| crystal | case | method | remark | result |
|---|---|---|---|---|
| subsurface interstitial B under the Al-terminated θ-CuAl2(001) surface | 1.4 B atoms/nm², most stable site 2.15 to 4.3 Å deep | rev-vdW-DF2 | - | lowest of the three vibrational frequencies of B (host atoms fixed) 376 cm^-1; vibrational wavenumber of B in the frozen host (intermediate mode of three) 397 cm^-1; highest of three vibrational eigenfrequencies with only the B atom free to move 655 cm^-1 |
| B_ad on the (0001) face of Ru | 1.7 × 10¹⁴ B atoms/cm², lowest-energy position | rev-vdW-DF2 | - | lowest of the three vibrational frequencies of B (host atoms fixed) 430 cm^-1; vibrational wavenumber of B in the frozen host (intermediate mode of three) 432 cm^-1; highest of three vibrational eigenfrequencies with only the B atom free to move 571 cm^-1 |
| atomic B on the ferromagnetic Co(0001) surface | 2.1 × 10¹⁴ B atoms/cm², lowest-energy position | rev-vdW-DF2 | - | lowest of the three vibrational frequencies of B (host atoms fixed) 385 cm^-1; vibrational wavenumber of B in the frozen host (intermediate mode of three) 385 cm^-1; highest of three vibrational eigenfrequencies with only the B atom free to move 564 cm^-1 |
| B at a subsurface interstitial site of Si-terminated C54-TiSi2(111) | axes a < b < c, 1.5 B atoms/nm², most stable site up to 2.15 Å deep | rev-vdW-DF2 | the clean surface is partly reconstructed | lowest of the three vibrational frequencies of B (host atoms fixed) 423 cm^-1; vibrational wavenumber of B in the frozen host (intermediate mode of three) 478 cm^-1; highest of three vibrational eigenfrequencies with only the B atom free to move 628 cm^-1 |
| subsurface interstitial B under the Pt(111) surface | 2.1 B atoms/nm², most stable site 2.15 to 4.3 Å deep | rev-vdW-DF2 | - | lowest of the three vibrational frequencies of B (host atoms fixed) 558 cm^-1; vibrational wavenumber of B in the frozen host (intermediate mode of three) 560 cm^-1; highest of three vibrational eigenfrequencies with only the B atom free to move 592 cm^-1 |
| activated complex for boron diffusion into the (110) face of molybdenum | B coverage 1.8 atoms/nm², between the most stable subsurface sites at depths of up to 2.15 Å and 2.15–4.3 Å | rev-vdW-DF2 | - | B vibrational frequency (lower of two transverse modes, frozen lattice) 234 cm^-1; higher of the two B vibrational frequencies perpendicular to the path (host atoms fixed) 649 cm^-1 |
| atomic B on the Al-terminated RuAl(100) surface | 1.4 B atoms/nm², most stable site | rev-vdW-DF2 | - | lowest of the three vibrational frequencies of B (host atoms fixed) 381 cm^-1; vibrational wavenumber of B in the frozen host (intermediate mode of three) 455 cm^-1; highest of three vibrational eigenfrequencies with only the B atom free to move 457 cm^-1 |
| activated complex for boron diffusion into the (111) face of copper | B areal density 2.0 nm⁻², path endpoints: lowest-energy sites on the surface and up to 2.15 Å below it | rev-vdW-DF2 | - | B vibrational frequency (lower of two transverse modes, frozen lattice) 308 cm^-1; higher of the two B vibrational frequencies perpendicular to the path (host atoms fixed) 734 cm^-1 |